{"formula": "CuNb2O6", "sg": "Pbcn", "xc": "r2SCAN", "magnetic moment [μB per atom]": 0.0}
{"formula": "InBrF2", "sg": "Cc", "xc": "r2SCAN+rVV10", "formation energy from the elements [eV per atom]": -2.1}
{"formula": "Rb3Mg2BrCl6", "sg": "I4/mmm", "xc": "r2SCAN+rVV10", "magnetic moment [μB per atom]": 0.0}
{"formula": "Rh2SnAs", "sg": "P21", "xc": "r2SCAN+rVV10", "volume per atom [A^3/atom]": 17}
{"formula": "delafossite CuGaO2", "sg": "R-3m", "xc": "r2SCAN+rVV10", "magnetic moment [μB per atom]": 0.0}
{"formula": "RbSiF5(10-2)", "sg": "P21/c", "xc": "r2SCAN+rVV10", "surface energy σ [J m-2]": 0.3}
{"formula": "fergusonite LuNbO4", "sg": "C2/c", "xc": "HSE06", "computed minimum vertical gap between the valence and conduction bands [eV]": 5.42, "computed band gap including spin-orbit coupling [eV]": 5.30, "mass per unit volume [g/cc]": 7.73, "energy relative to competing phases [meV/atom]": -90}
{"formula": "NaBa2La2Zn12", "sg": "I4/mmm", "xc": "r2SCAN", "formation energy from the elements [eV per atom]": -0.3}